{"compound": "hydroxylated (101) face of α-cristobalite SiO2 with 4.9 OH nm⁻² present as single silanols", "system": "band of the Si-O stretch of OH bonded to Si (the 3rd highest in wavenumber of 3 such; one mode per cell) at the reacting site after the step O-H* + Si(nPr)(OMe)3 → O-Si(OMe)3* + C3H8, 1.6 nm² surface cell", "method": "PBEsol", "remark": "not checked against measurements; the product may have lower forms; rough, from few k-points", "in-plane IR intensity per cell (x + y) [km/mol]": 190}